| formula | symmetry | case | theory | remark | Voronoi atomic spin population ρ [electrons] |
|---|---|---|---|---|---|
| diamond cubic silicon | Fd3̄m, no. 227 | divacancy, charge +1, spin 1/2, about C2h symmetry, nucleus: Si with 4 Si at 2.35 to 2.37 Å, 5.91 Å from the atom with the most spin, mean of 4 alike | DD-PBE0 on HSE06 geometries | the ground state is unsure; not the lowest state that a search found | 0.009 |